Computed values

Compound & Case & Method & Remark & Result \\
\hline
clean Ru(0001) surface & band of the symmetric C-H stretch of CH3 bonded to N (3 modes per cell) at the reacting site after the step Ta(NMe2)5 → Ta(NMe2)4* + NMe2*, 1.0 nm² per periodic cell & rev-vdW-DF2 & not checked against measurements; the product may have lower forms & IIR per cell (E ⊥ surface) 160 km/mol \\
hydrogen–oxygen-vacancy complex in the vicinity of the Ge(001)–HfO2 interface & interface 1 (upper Ge(001) against HfO2) + 0.4 Å into a-HfO2 & TASK & one site in one model; a metastable level in HSE06; includes a wider rearrangement of the stack; the same calculation in HSE06 missed its lab check & thermodynamic charge-state transition energy (+3/+2) from the top of the germanium valence band 0.21 eV \\